CaMg4Rh (Pmma, #51) was studied in r2SCAN meta-GGA, where its N(E) within ~0.4 eV of E_F equals 0.506 states/eV per atom.
trigonal Li2ZrF6(11-20) (slab thickness = 10.0 Å) was studied in HISS, where its CBM depth below vacuum equals 1.5 eV.